At the HSE06 on r2SCAN geometries level, an H atom (neighbours Ga at 1.77 Å (which has 3 O), In at 1.84 Å (5 O), In at 2.44 Å (5 O); nearest O at 2.32 and 2.41 Å) at an O vacancy holding one H (charge 0; as H on metal; the missing O was bonded to 3 In and 1 Ga; nearest metals Ga at 1.7 Å, In at 2.0 Å, In at 2.3 Å, In at 2.5 Å and Ga at 3.4 Å) in amorphous InGaZnO4 (remark: not checked against measurements; a learned potential made the glass; this form is never the stable one in HSE06) shows an isotropic hyperfine coupling a_iso(¹H) of 7.2 MHz, a principal hyperfine parameter A_ii of ¹H (smallest in magnitude) of 5.4 MHz, a middle eigenvalue of the ¹H hyperfine matrix (ordered by magnitude) of 6.0 MHz and a largest-magnitude principal value of the ¹H hyperfine tensor of 10.2 MHz.